Computed values

* TiMn₂Ga (Fm3̄m), (001) plane strained biaxially by +1.2%: PBEsol (remark: doubtful; without LO-TO splitting) highest zone-center phonon frequency 288 cm⁻¹